Formula, Space group, System, Method, Result
ordered Mg₀.₅Zn₀.₅Pd, "P4/mmm, tetragonal", "neutral vacant Mg site (VMg), simulation box of 32 atoms", DFT (PBEsol), DOS near EF (about ±0.4 eV) 0.247 states/eV per atom
Cu₄Au₃Mn, "Pmma, orthorhombic", "Zn substitutional on Mn (ZnMn), substituted fraction x = 1/4", r2SCAN meta-GGA, DOS near EF (about ±0.4 eV) 0.318 states/eV per atom; electron spin polarization in an energy window around EF -10.76 %; total magnetic moment per cell 12.9 Bohr magnetons; largest local spin magnetic moment μ_spin 4.219 Bohr magnetons
Ba2Au5Ge3, P-4m2, "neutral Au vacancy (site 2 of 4), 30-atom cell", DFT-LDA, DOS near EF (about ±0.4 eV) 0.352 states/eV per atom
V13Cr3, Amm2, "neutral V-on-Cr antisite (next to 1 Cr and 7 V), 32-atom cell", HSE12s, DOS near EF (about ±0.4 eV) 1.108 states/eV per atom